{"formula": "fluorine-passivated Si(100)-2×1 surface with one fluorine atom on each dimer atom", "case": "etch step (*Si)2SiF2 + H2O(g) → (*Si)SiF2(OH) + *SiH (H2O breaking the Si-Si back bond; once the site has reacted with 1 F2), computational cell spanning 1.18 nm² in the surface plane", "xc": "transition-state theory on RPBE//r²SCAN+rVV10", "remark": "r2SCAN+rVV10 missed its lab check on barriers", "decadic logarithm of the barrier-crossing frequency per vacant site in s⁻¹ from the gas at 1 Torr and 25 °C": -16.3, "decadic logarithm of the barrier-crossing frequency per vacant site in s⁻¹ from the gas at 1 Torr and 250 °C": -8.6, "decadic logarithm of the barrier-crossing frequency per vacant site in s⁻¹ from the gas at 1 Torr and 600 °C": -4.4}